Calculated properties

We ran r2SCAN ΔSCF on r2SCAN+rVV10 geometries on a C atom (in C4H13N2Si; bonded to 3 H and N; one of 4 alike) of the adsorbed product of the step SiH(NMe2)3 → SiH(NMe2)2* + NMe2* on bare TiN(100) (coverage 0.86 per nm²) (remark: not checked against measurements; the program warned about the relaxation's electronic state; the product may have lower forms) and found that its initial-state part of the C 1s shift (relative to C bonded to 3 H and N in gaseous SiH(NMe2)3, after adding the adsorbate-free surface's work function) is -0.30 eV.

When a C atom (in C5H7NiO2; bonded to O and 2 C; one of 2 alike) of the adsorbed product of the step Si-H* + Ni(acac)2 → Si-Ni(acac)* + Hacac on (2×1)-reconstructed Si(100) surface with each dimer atom capped by one H (coverage = 0.85/nm2) is calculated with r2SCAN ΔSCF on r2SCAN+rVV10 geometries (remark: not checked against measurements; the product may have lower forms), the initial-state part of the C 1s shift (relative to C bonded to O and 2 C in gaseous Ni(acac)2) is 0.34 eV.